Calculated properties

PET-OMAD-S (machine-learned potential) run on SnSi₅ in P-3m1, trigonal, at the lattice parameters of GeSi₅ finished: lowest zone-center optical phonon frequency (negative if imaginary) = 29.61 cm-1
PET-MAD-S 1.6+D3(BJ) (machine-learned potential) run on 2H-WSe₂, (0001) in-plane biaxial strain of +2% finished: lowest zone-center optical phonon frequency (negative if imaginary) = 13.03 cm-1
PBEsol run on TaNbSb₂ in Imm2, orthorhombic finished: lowest zone-center optical phonon frequency (negative if imaginary) = 107.5 cm-1
PET-OMat-S (machine-learned potential) run on Ga2SbB3N6 in P3m1 finished: lowest zone-center optical phonon frequency (negative if imaginary) = 35.43 cm-1
r2SCAN run on YSc₂N₃ in I4/mmm, tetragonal, (001) in-plane biaxial strain of +1.6% finished: lowest zone-center optical phonon frequency (negative if imaginary) = 118.4 cm-1
r2SCAN+rVV10 run on BAs in P6₃/mmc, hexagonal, (0001) in-plane biaxial strain of +0.5% finished: lowest zone-center optical phonon frequency (negative if imaginary) = 27.69 cm-1
LDA run on NiSi₂ in Fm-3m, cubic, -0.8% [001] uniaxial strain finished: lowest zone-center optical phonon frequency (negative if imaginary) = 312.2 cm-1
PBEsol run on LiO in P-62m, hexagonal finished: lowest zone-center optical phonon frequency (negative if imaginary) = 110.1 cm-1, one-third of the trace of the high-frequency dielectric tensor = 2.916, zero-frequency electronic refractive index (directional average) = 1.708, birefringence (n_e − n_o) = 0.300
PET-MAD-S 1.6 (machine-learned potential) run on Cs₂CdHgH₆ in Fm-3m, cubic finished: lowest zone-center optical phonon frequency (negative if imaginary) = -837.2 cm-1
SevenNet-l3i5 (machine-learned potential) run on TiPtSi in F222, orthorhombic finished: lowest zone-center optical phonon frequency (negative if imaginary) = 18.75 cm-1
MACE-MPA-0 (machine-learned potential) run on Nb₂AsP in Imm2, orthorhombic, -0.5% [100] uniaxial strain finished: lowest zone-center optical phonon frequency (negative if imaginary) = 127.0 cm-1
PBEsol run on HfSi5C6 in P3m1 finished: lowest zone-center optical phonon frequency (negative if imaginary) = -25.67 cm-1
SevenNet-l3i5 (machine-learned potential) run on HgCdO₂ in R3m, rhombohedral finished: lowest zone-center optical phonon frequency (negative if imaginary) = 31.52 cm-1
PET-OMat-S (machine-learned potential) run on BeCd₃Hg₃S₇ in R3m, rhombohedral finished: lowest zone-center optical phonon frequency (negative if imaginary) = 17.73 cm-1
PBEsol run on Pb2SnTiO6 in P4mm finished: lowest zone-center optical phonon frequency (negative if imaginary) = 28.88 cm-1, one-third of the trace of the high-frequency dielectric tensor = 6.416, zero-frequency electronic refractive index (directional average) = 2.533, birefringence (n_e − n_o) = -0.085
PBEsol+U+D3(BJ) run on GeSnO₂ in P4mm, tetragonal, pressure: 2 GPa finished: lowest zone-center optical phonon frequency (negative if imaginary) = 112.1 cm-1